Compound & Space group & Case & Functional & Remark & Result & experiment \\
\hline
Sn2ZrPbO6 & P4mm & at 2.5 GPa & PBEsol & - & conduction-band effective mass 0.34 m_0 & - \\
trigonal MgPb$_3$Sn$_2$Se$_6$ & #156 & - & vdW-DF2 & - & min. optical phonon freq. at Γ (imag. as negative) -32.96 1/cm & - \\
tetragonal Ba$_4$Mg$_3$Zn & #123 & - & PBEsol & - & average volume per atom 37.1 Å³ per atom & - \\
triclinic C$_{32}$H$_{30}$O$_8$S$_2$ & #2 & under an applied pressure of 1.5 GPa & r2SCAN+D3(BJ) & doubtful: the cell isn't fully relaxed & hole conductivity effective mass (directional harmonic mean) 5.796 m_0 & - \\
tetragonal Sr$_2$CuInO$_3$S & #129 & - & MACE-MPA-0 (machine-learned potential) & without LO-TO splitting & highest Γ-point phonon frequency 606 1/cm & - \\
monoclinic BaAgBr$_6$ & #12 & - & PBEsol & - & mass per unit volume 4.947 g cm⁻³; average nearest-neighbour interatomic distance 2.693 Å; unit-cell edge length a 7.970 Å; b-axis lattice constant 10.28 Å; c 6.478 Å; conventional-cell β 113.6 degrees & - \\
trigonal In$_3$GaS$_4$ & #156 & fixed In$_3$GaSe$_4$ cell & rev-vdW-DF2 & - & calculated direct band gap 0.352 eV & - \\
orthorhombic V$_5$B$_6$ & #65 & biaxially strained by -1.2% in the (001) plane & r2SCAN & - & average volume per atom 8.5 Å³ per atom & - \\
tetragonal Tl$_3$SeO$_4$F & #140 & +1.2% strain applied along the [001] axis & PBEsol & - & calculated energy band gap 2.65 eV & - \\
NaLaTi2O6 & P4/mmm & at 2.5 GPa & r2SCAN & - & unit-cell edge length a 3.850 Å; c 7.796 Å; mass per unit volume 5.082 g cm⁻³; average nearest-neighbour interatomic distance 2.075 Å; shortest bond length from Na to its first coordination sphere 2.722 Å; largest Na–ligand distance in the first coordination shell 2.829 Å & - \\
rhombohedral Y$_8$GaSb$_3$Te$_4$ & #166 & - & MACE-MPA-0 (machine-learned potential) & without LO-TO splitting & highest Γ-point phonon frequency 164 1/cm & - \\
orthorhombic LaHfAgN & #63 & - & AM05 & doubtful: it includes the strain energy of another functional's geometry & formation energy from the elements -0.97 eV atom⁻¹ & - \\
C2N2S2Se & Pnma & - & LDA & - & hole conductivity effective mass (directional harmonic mean) 2.351 m_0 & - \\
hexagonal WSi2 & P6222 & - & LDA & - & calculated energy band gap 0.00 eV & WSi2 (hexagonal, P6222): band gap = 0.4 eV (film, resistivity vs temperature) \\
rhombohedral NbCo & #166 & - & RPA@PBEsol & doubtful: it includes the strain energy of another functional's geometry & formation energy from the elements 0.29 eV atom⁻¹ & - \\
tetragonal Hf$_3$TiO$_8$ & #115 & fixed Hf$_3$ZrO$_8$ cell & SCAN & - & conduction-band effective mass 1.40 m_0 & - \\